Simulation summary

rock salt titanium carbide, hydrogen interstitial (H_i), at the global minimum of its migration energy profile | DFT (r2SCAN) (remark: not checked against measurements) | defect relaxation volume: 2.6 Å³
Si2N2O with an amorphous structure, reaction Si-O + HF → Si-F + H-O of one molecule with one Si-O bond, state: reactant complex, site: one bond picked for low E_TS, r = 1.63 Å, attacked Si coordination: 3 O + 1 N, leaving O coordination: 2 Si at 120° to the bond | r²SCAN+rVV10 (remark: a learned potential made the glass) | Bader effective charge of the Si being attacked: 3.19 e | Bader charge on the leaving O atom: -1.62 e | net atomic charge of the molecule's F from Bader analysis: -0.80 e | Bader effective charge of the H atom that undergoes transfer: 0.75 e
Mo (Im-3m), interstitial C, most stable site, C next to 6 Mo, C taken from diamond | RPBE on rescaled r²SCAN geometries (remark: the same calculation in r2SCAN missed its lab check on heats of solution) | solution energy without ZPE correction: 1.26 eV
N(CH3)3 transfer from adsorbed AlH2(N(CH3)3) to the Al-terminated RuAl(100) surface (leaving adsorbed AlH2) | rev-vdW-DF2 (remark: this method missed its lab check; the barrier may be too low, as DFT didn't follow the whole path) | activation barrier relative to the adsorbed reactant: 0.72 eV
(110) surface of germanium with every outermost atom terminated by a single hydrogen atom, etch step (*Ge)(*GeH)2GeH + H2O(g) → (*Ge)(*GeH)GeH(OH) + *GeH2 (H2O breaking the Ge-Ge chain bond), 1.36 nm² supercell | transition-state theory on r²SCAN+rVV10 (remark: this method missed its lab check on barriers) | decadic logarithm of the barrier-crossing frequency per vacant site in s⁻¹ from the gas at 1 Torr and 25 °C: -24.8 | decadic logarithm of the barrier-crossing frequency per vacant site in s⁻¹ from the gas at 1 Torr and 250 °C: -13.1 | decadic logarithm of the barrier-crossing frequency per vacant site in s⁻¹ from the gas at 1 Torr and 600 °C: -6.7 | log10 of the rate constant in s⁻¹ for passage from the adsorbed state through the TS at 25 °C: -18.4
diamond (carbon), nickel interstitial (Ni_i), uncharged defects, concentration 1×10^20 cm^-3 | HSE06 (partly with r²SCAN force constants) + T-matrix and Boltzmann transport (remark: the same calculation in r2SCAN missed its lab check; from a small supercell, whose images affect the defect strongly; rough, as an atom is too loosely held to be harmonic) | average defect scattering rate of 4 THz phonons from the force-constant difference alone: 9.7 ns⁻¹ | average defect scattering rate of 6 THz phonons from the force-constant difference alone: 140 ns⁻¹ | average defect scattering rate of 8 THz phonons from the force-constant difference alone: 720 ns⁻¹ | average defect scattering rate of 12 THz phonons from the force-constant difference alone: 150 ns⁻¹ | average defect scattering rate of 16 THz phonons from the force-constant difference alone: 150 ns⁻¹ | average defect scattering rate of 24 THz phonons from the force-constant difference alone: 170 ns⁻¹
amorphous In3GaZn2O8 capped with amorphous Al2O3, O atom (bonded to 1 Ga at 1.84 Å, 1 Zn at 2.01 Å and 2 In at 2.24 to 2.30 Å; 4.9 Å into the amorphous In3GaZn2O8 from the interface) in a stack | hybrid DFT (HSE06) (remark: one small model of the interface) | ground-state IAO charge of O: -0.90 e
the reaction HF* → F* + H* on Al/Co-terminated CoAl(110) | RPBE//rev-vdW-DF2 | activation barrier relative to the adsorbed reactant: 0.32 eV | E_TS − E(gas-phase reactant): 0.22 eV